Calculated properties

1. Al3InSb2Bi2 (Fmm2): DFT-PBEsol isotropic aggregate VS 2.016 km s⁻¹, Debye characteristic temperature from elastic data 211.2 K